First-principles data

When a Si atom (bonded to 4 C at 1.78 to 1.90 Å; bonded to the added C; 5.1 Å into the 4H-SiC from the interface) at interstitial C (charge 0; spin moment 2 μB; 6.4 Å into the 4H-SiC from the interface) in a stack of SiO2/4H-SiC(11-20) stack is calculated with PBEsol ΔSCF on HSE06 geometries (remark: atoms' shifts narrowly missed their lab check; one small model of the interface; the frozen core made Si's shifts 12% too large in test molecules), the contribution of initial-state effects to the silicon 2p XPS shift compared with the same atom without the defect is -0.30 eV and the final-state relaxation contribution to the Si 2p BE shift vs. the same atom with no defect is -0.05 eV.
When C on O's site next to interstitial H in alpha-quartz SiO2 (P3221) (charge +1, atom: Si with 3 O at 1.59 to 1.61 Å and 1 C at 1.87 Å, 1.9 Å from the defect) is calculated with r2SCAN ΔSCF (remark: such values missed their lab check; the frozen core may make Si's shifts 10 to 20% too large), the initial-state Si 2p binding-energy shift with respect to the pristine crystal is 1.08 eV.
We ran PBEsol ΔSCF on HSE06 geometries on a Si atom (bonded to 3 O at 1.68 to 1.70 Å and 1 Hf at 2.75 Å; 1.8 Å from the defect's centre; 0.7 Å into the amorphous SiO2 from the interface) at an O vacancy (charge -1; spin moment 1 μB; 0.5 Å into the monoclinic HfO2 from the interface) in a stack of monoclinic HfO2(001) on amorphous SiO2 (remark: atoms' shifts narrowly missed their lab check; one small model of the interface; the frozen core made Si's shifts 12% too large in test molecules) and found that its Si 2p initial-state shift with respect to the average binding energy in the interior of the amorphous SiO2 without the defect is -1.40 eV and its ΔBE(Si 2p), final-state component, w.r.t. avg. BE inside defect-free a-SiO2 is -1.09 eV.